## SiH$_2$Cl$_2$ on the bare (11$\bar{2}$0) face of 4H-SiC, coverage 0.93 per nm², reacted: split into SiH2Cl (on C and Si) and Cl (on Si), 1 Si-Cl bond opened
RPBE-D3//r²SCAN+rVV10 results
remark: the same calculation in r2SCAN+rVV10 missed its lab check; other products may be lower
ΔE$_{ads}$, reactive, from the gas phase (exothermic < 0): -2.96 eV

## (111) surface of CdF$_2$, reaction Cd* + 2 F* + 2 HCOOH(g) → Cd vacancy + Cd(HCOO)2(g) + 2 HF(g) at a top Cd atom (originally bonded to 7 F), periodic surface cell, 1.50 nm² in area
RPBE//r²SCAN+rVV10 results
remark: r2SCAN+rVV10 missed its lab check on which materials etch
overall ΔE per removed atom: 1.92 eV

## hydroxylated monoclinic HfO2(-111), with 2.3 terminal OH and 2.3 bridging OH per nm², Si atom (bonded to 4 Br, and to 2 O of the surface) of intact adsorbed SiBr4, coverage 0.76 per nm²
HSE06 ΔSCF on r²SCAN+rVV10 geometries results
remark: not checked against measurements; partly dissociated, with a bond stretched by over 18%; at best metastable, as a reacted form is lower
Si 2p3/2 chemical shift referenced to the silicon atom bonded to 4 Br in the free SiBr$_4$ molecule: -1.74 eV

## amorphous In-Ga-Zn-O (In:Ga:Zn = 4:2:3), O atom (neighbours Ga at 1.92 Å (which has 4 O), Zn at 1.94 Å (4 O), Ga at 1.98 Å (5 O), In at 2.63 Å (5 O); 3.35 Å from the defect) at an O vacancy (charge 0; the missing O was bonded to 2 In and 1 Ga; nearest metals Ga at 1.4 Å, In at 1.8 Å, In at 2.3 Å, Zn at 2.7 Å and Zn at 3.4 Å), 1 eV line broadening, absolute energy scale set by the measured peak of ZnO
r²SCAN with a full core hole results
remark: not checked against measurements; a learned potential made the glass
absolute height of the 1st of 2 peaks in the oxygen K-edge absorption spectrum: 1.20 Mb
O K-edge XAS peak cross-section (peak 2 of 2): 0.89 Mb

## CH$_3$ on the θ-CuAl$_2$(101) surface terminated by Al and Cu
rev-vdW-DF2 results
remark: this method missed its lab check on binding energies
harmonic-oscillator adsorption free energy at 10 Pa, 200 °C: -1.02 eV
harmonic-oscillator adsorption free energy at 10 Pa, 300 °C: -0.79 eV
harmonic-oscillator adsorption free energy at 10 Pa, 400 °C: -0.57 eV

## bond cleavage in SiFCH$_3$* to yield CH$_3$* and SiF* on the Si-terminated HfSi(210) slab (bulk cell with b < c < a)
r²SCAN+rVV10//rev-vdW-DF2 results
remark: the same calculation in rev-vdW-DF2 missed its lab check
barrier height from the adsorbed reactant to the transition state: 1.45 eV

## bare (110) facet of GaP, etch step HF(g) → F (on 1 Ga) + H (on 1 P) (HF splitting its H-F bond, starting over Ga and P), periodic surface cell, 1.25 nm² in area
HSE06-D3(BJ)//r²SCAN+rVV10 results
remark: not checked against measurements
adsorption energy before reaction (negative if bound): -0.58 eV
product energy with respect to the separated reactants: -0.88 eV
energy of the lowest-lying product found for the same dissociation relative to the separated reactants (connectivity may differ from that written): -1.12 eV

## amorphous SiO$_2$ with 4.1 OH/nm², band of the rock of CH3 bonded to Si (mixed with the torsion of OH bonded to Si; the 2nd highest in wavenumber of 3 such; one mode per cell) at the reacting site after the step O-H* + SiMe3(OMe) → O-SiMe2(OMe)* + CH4, computational cell 1.5 nm² in area
r²SCAN+rVV10 results
remark: not checked against measurements; one small patch, and a learned potential made the glass; the product may have lower forms
absolute IR intensity A per cell (E-field perpendicular to the surface): 27 km/mol